DFT results

InAl2AsSb2 (Imm2), (010) surface, 6.5 Å film
functional: PBEsol+SOC
electron affinity: 4.91 eV

Ba4SbBr5 (C2/m), (110) surface plane, 4.7 Å thin film
functional: LDA
electron affinity: 3.48 eV

Cd3SnSe4 (I-42m), (100) surface, 6.2 Å film
functional: HISS
electron affinity: 4.73 eV

sodium iodate (Pnma), (100) surface plane, 6.4 Å thin film
functional: r2SCAN
electron affinity: 3.14 eV

RbLi2F3 (I4/mmm), (100) surface plane, 9.6 Å thin film
functional: r2SCAN
electron affinity: 0.50 eV

Rb2YScS4 (P-3m1), (11-20) surface plane, 3.9 Å thin film
functional: r2SCAN+D3(BJ)-ATM
electron affinity: 2.15 eV

Rb3LaCl6 (C2/m), (010) surface plane, 16.0 Å thin film
functional: r2SCAN
electron affinity: 2.16 eV

fluorite-type radium difluoride, (311) surface plane, 9.5 Å thin film
functional: mBEEF
electron affinity: 1.29 eV

Ba2GeNAs (P21/m), (010) surface plane, 10.4 Å thin film
functional: HSE12
electron affinity: 2.25 eV

CdZn3Se2Te2 (P3m1), (11-20) surface plane, 4.2 Å thin film
functional: r2SCAN
electron affinity: 3.05 eV

BaSbO2Cl (Cmcm), (100) surface plane, 8.7 Å thin film
functional: r2SCAN
electron affinity: 3.87 eV

AgAuAl2O4 (P-6m2), (11-20) surface, 7.2 Å film
functional: PBEsol
electron affinity: 3.86 eV